Calculated properties

a cupric oxide(101) slab (P4$_{2}$/mmc) (10.3 Å film) was studied in GGA-PBE, where its vacuum work function equals 5.45 eV. When CuO (C2/c) is measured, the work function is 5.34 eV (photoemission). Within WC, a CoVSi(100) slab (Pnma) (5.9 Å film) is found to have a vacuum work function of 4.68 eV. Within PW91, the neutral point defect Se$_\text{Sn}$ in a sheet of SnZrSe$_{4}$ (36-atom cell) is found to have a vacuum work function of 5.97 eV. Within r²SCAN, a (001)-oriented film of niobium carbide (about 11 Å thick, with Mo for the outermost Nb) is found to have a vacuum work function of 4.26 eV. The (110) surface of Si2CGe (Pmn21) (9.2 Å film) was studied in rSCAN, where its vacuum work function equals 4.44 eV. a MoNiP$_{2}$(11$\bar{2}$0) slab (P6$_{3}$/mmc) (8.3 Å film) was studied in GGA-PBE, where its vacuum work function equals 4.67 eV. A (11$\bar{2}$0)-oriented film of Al$_{2}$MgSi$_{2}$ (about 8 Å thick (on the ordered crystal's own axes), with Tl for the outermost Al) was studied in GGA-PBEsol (remark: doubtful), where its vacuum work function equals 3.95 eV. Within GGA-PBE, a sheet of ReSTe (P63mc) (2 layers) (remark: doubtful) is found to have a vacuum work function of 2.90 eV. A (001)-oriented film of lanthanum bismuthide (about 10 Å thick, with Lu for the outermost La) was studied in GGA-PBE, where its vacuum work function equals 4.15 eV. a MnP-type zirconium monotelluride(001) slab (7.0 Å film) was studied in GGA-PBE, where its vacuum work function equals 3.85 eV. Within LDA, the point defect Sb$_\text{Ti}$ in a sheet of titanium disulfide (1 in 12) is found to have a vacuum work function of 6.00 eV. Within GGA-PBEsol, a NbTaC$_{2}$(11$\bar{2}$0) slab (P$\bar{6}$m2) (9.2 Å film) is found to have a vacuum work function of 4.00 eV.